{"compound": "Zr3RuRh2Ga3", "space_group": "#189", "method": "DFT (r2SCAN)", "formation energy per atom [eV per atom]": -0.82}
{"compound": "La2B5", "space_group": "#15", "method": "DFT (r2SCAN)", "log-log slope of magnetic moment versus volume": 2.05, "bulk modulus (K) [GPa]": 102}
{"compound": "K2AmF7", "space_group": "C2/c", "method": "DFT (r2SCAN)", "cell volume per atom [Å³ per atom]": 14.8}
{"compound": "RaPoO3", "space_group": "#11", "method": "r2SCAN+rVV10", "energy above the convex hull [meV/atom]": 64, "cohesive energy [eV per atom]": 4.46, "ρ [g/cm^3]": 8.04, "energy of formation including the spin-orbit interaction [eV per atom]": -1.815}
{"compound": "CuZnCr4Te8", "space_group": "F-43m", "method": "hybrid DFT (HSE06)", "theoretical VBM–CBM gap [eV]": 0.00}
{"compound": "NiPtSb4", "space_group": "#10", "method": "DFT (r2SCAN)", "Ni 3d orbital occupancy per atom": 8.9, "centroid of the occupied Ni 3d PDOS (EF = 0) [eV]": -2.59, "Pt 5d orbital occupancy per atom": 9.0, "centroid of the occupied Pt 5d PDOS (EF = 0) [eV]": -4.24, "Sb 5s orbital occupancy per atom": 1.7, "centroid of the occupied Sb 5s PDOS (EF = 0) [eV]": -9.61}
{"compound": "LaNb2Al4", "space_group": "#139", "method": "DFT (r2SCAN)", "bulk elastic modulus [GPa]": 105}
{"compound": "SrZn3Al4", "space_group": "#123", "method": "DFT (r2SCAN)", "plasma energy [eV]": 5.57, "rms Fermi velocity ⟨v_F²⟩^(1/2) [×10⁵ m/s]": 9.36, "λ × ρ0 [×10⁻¹⁶ Ω m²]": 15.7, "smallest principal plasma frequency [eV]": 3.37, "maximum Drude plasma frequency [eV]": 6.39, "best-axis ρλ [×10⁻¹⁶ Ω m²]": 12.1}